According to rev-vdW-DF2, the reaction MoCl* → Mo* + Cl* on Si-terminated tetragonal MoSi2(112) precovered with 7.3 Si per nm² (surface cell area 1.24 nm²) (remark: this method puts whole depositions too far uphill; the surface itself rearranges; the layer rearranges into a higher form than its reference, and a lower one may exist; the layer rearranges into a lower form than its reference; the search may have missed a lower arrangement of the layer; the products may have a lower form, or attract) has a reaction energy E_rxn, non-interacting separate adsorbates of 0.17 eV. At the PBE0-D3(BJ) on r2SCAN+rVV10 geometries level, the reaction Si-O + HCl → Si-Cl + H-O of one molecule with one Si-O bond in amorphous SiO2 (at one 1.62 Å bond picked as typical, with the attacked Si bonded to 4 O, and the leaving O to 2 Si at an angle of 140° to the bond) (remark: the same calculation in r2SCAN+rVV10 missed its lab check on reaction energies; a learned potential made the glass; the attacked bond doesn't fully break) shows a reaction energy relative to the gas-phase molecule and the pristine glass (negative = exothermic) of 1.18 eV. According to rev-vdW-DF2, scission of surface-bound CH3NCCH2 into surface-bound CH3N and CH2C on the Al/Ni termination of NiAl(110) (remark: not checked against measurements) has a reaction energy E_rxn, non-interacting separate adsorbates of 0.00 eV. According to optB88-vdW//rev-vdW-DF2, Co(CH2CHCH2)* → Co* + CH2CHCH2* on the Al/Co-terminated (110) surface of CoAl (remark: this method puts whole depositions too far uphill; the program warned about an electronic state) has a reaction energy E_rxn, non-interacting separate adsorbates of 0.06 eV. According to rev-vdW-DF2, the bond scission of adsorbed RuO3 that gives RuO2* and O* on ruthenium (0001) (remark: this method puts whole depositions too far uphill) has a reaction energy E_rxn, non-interacting separate adsorbates of -0.76 eV. According to RPBE//r2SCAN+rVV10, the reaction Cl* + H* → HCl(g) (recombinative desorption) at the two atoms of one dimer (Si-Cl and Si-H) on otherwise bare Si(001)-(2×1) strained +3.0% in plane (2.51 nm² surface cell) (remark: not checked against measurements; a bare dimer is flat rather than buckled in some state; on this stretched face a flat dimer may be lower) has a ΔE_rxn (separated products) of 2.49 eV. According to ωB97M-V//r2SCAN+rVV10, the reaction Ru(dmbd)(CO)3 → Ru(dmbd)(CO)2* + CO (Ru(dmbd)(CO)3 = tricarbonyl(2,3-dimethylbutadiene)ruthenium) at a full inhibitor layer of acetic acid (bound by AcOH + NH2* → C2H3O2* + NH3; 4.3 per nm²), less one molecule per cell, on a-Si3N4 with 4.3 NH2/nm² and 4.3 NH/nm² (1.16 nm² supercell) (remark: not checked against measurements; its edge-sharing tetrahedra may be unusually reactive; one patch of a glass that a learned potential made; the slab has a lower form) has a reaction energy from the separated reactants to the adsorbed products of 0.07 eV. At the ωB97M-V//r2SCAN+rVV10 level, the reaction O-H* + RuCp2 → O-Ru(C5H5)* + CpH (RuCp2 = bis(cyclopentadienyl)ruthenium) on amorphous HfO2 with 6.7 OH per nm² (1.19 nm² cell) (remark: not checked against measurements; one patch of a glass that a learned potential made) shows a reaction energy from the separated reactants to the adsorbed products of 0.58 eV, an E(separated products) − E(separated reactants) of 1.61 eV, a reaction energy including product desorption, relative to the separated reactants, with the surface annealed of 1.28 eV and an energy required to desorb the gaseous product of 1.03 eV. According to rev-vdW-DF2 on r2SCAN+rVV10 geometries, the reaction Zr-O + H2O → Zr-OH + H-O of one molecule with one Zr-O bond in Zr2Al2O7 glass (attack at Zr in 8-fold O coordination, breaking a typical 2.28 Å bond to O, which has 2 Al and 2 Zr nearest neighbors and bond angles of 99°, 102° and 135° with that bond) (remark: the same calculation in r2SCAN+rVV10 missed its lab check on reaction energies; a learned potential made the glass; other bonds change too; the search is unsure in glasses with a metal; the attacked bond doesn't fully break) has a reaction energy relative to the gas-phase molecule and the pristine glass (negative = exothermic) of 1.77 eV. According to optB88-vdW//r2SCAN+rVV10, the reaction OctPO3H2 → C8H18O3P* + H* (by C-H scission; OctPO3H2 = octylphosphonic acid) on clean W(110) (1.48 nm² supercell) (remark: not checked against measurements) has an adsorbed-product state energy with respect to the isolated reactants (with annealing of the surface) of -2.57 eV. According to rev-vdW-DF2, the reaction Zr(CH3)(Cp)* → Zr(Cp)* + CH3* on Si-terminated ZrSi2(021) (axes c < a < b) (remark: this method puts whole depositions too far uphill) has a reaction energy E_rxn, non-interacting separate adsorbates of -1.12 eV. At the optB88-vdW//rev-vdW-DF2 level, the reaction SiH2Cl* → SiHCl* + H* on Si-terminated C54-TiSi2(111) (remark: not checked against measurements) shows a reaction energy E_rxn, non-interacting separate adsorbates of -0.18 eV. According to RPBE//rev-vdW-DF2, CH2OH(a) → CH2(a) + OH(a) on the platinum (111) surface (remark: not checked against measurements) has a reaction energy E_rxn, non-interacting separate adsorbates of 0.83 eV. At the rev-vdW-DF2 level, the elementary step CoCl2* + H* → CoCl* + HCl* on Co/Si-terminated CoSi2(110) (remark: this method puts whole depositions too far uphill) shows a reaction energy E_rxn, non-interacting separate adsorbates of 0.23 eV. At the rev-vdW-DF2 level, the reaction IrCp(CO)* → Ir(Cp)* + CO* on Ir(211) (remark: this method puts whole depositions too far uphill) shows a reaction energy E_rxn, non-interacting separate adsorbates of -0.41 eV. At the r2SCAN+rVV10//rev-vdW-DF2 level, CH3CH2CH2(a) → CH3CHCH2(a) + H(a) on IrAl(110)-Al/Ir (remark: not checked against measurements) shows a reaction energy E_rxn, non-interacting separate adsorbates of -0.74 eV.